LaYOs4 (Pmma), 2 + 2 superlattice | PBEsol | mean distance from La to its 16 nearest neighbours: 3.208 Å